First-principles data

Task: estimate the r2SCAN + T-matrix result for Nb on C's site in 4H-SiC (space group P63mc) (4H polytype, quasi-cubic (k) C site, charge +1, Nb relaxed off the site) (remark: not checked against measurements; the defect's scattering is probably a little low; a weak resonance can come from the cell's size).
Answer: resonant phonon-scattering frequency 3.9 THz

Q: What does PBEsol (partly with r2SCAN force constants) + T-matrix give for a Ni interstitial defect (Ni_i) in alpha-GaN (+2 charge state with 2 unpaired e⁻) (remark: not checked against measurements; the defect's scattering is probably a little low; a weak resonance can come from the cell's size; leaves out scattering by the defect's spin or reorientation)?
A: The resonant phonon-scattering frequency is 2.8 THz.

Q: What does r2SCAN + T-matrix give for P substituting for N (PN) in 2H-AlN (charge-neutral) (remark: not checked against measurements)?
A: The resonant phonon-scattering frequency is 5.4 THz.

Q: What does r2SCAN + T-matrix give for Co substituting for B (CoB) in cubic BN (space group F-43m) (-1 charge state with 3 unpaired e⁻) (remark: not checked against measurements; the defect's scattering is probably a little low; a weak resonance can come from the cell's size; leaves out scattering by the defect's spin or reorientation)?
A: The resonant phonon-scattering frequency is 7.1 THz.

Q: What does PBEsol (partly with r2SCAN force constants) + T-matrix give for Ru on Si's site in diamond cubic Si (space group Fd-3m) (neutral) (remark: not checked against measurements; from a small supercell, whose images affect the defect strongly)?
A: The resonant phonon-scattering frequency is 2.4 THz.

Task: estimate the PBEsol (partly with r2SCAN force constants) + T-matrix result for substitutional Pd (PdC) in cubic C (space group Fd-3m) (defect charge of +2) (remark: not checked against measurements; from a small supercell, whose images affect the defect strongly).
Answer: resonant phonon-scattering frequency 5.6 THz